Simulation summary

crystal & theory & energy from the start [eV] \\
\hline
Si: silicon with 1 C and 4 O added, structure 4957ea & PBEsol & -0.61 \\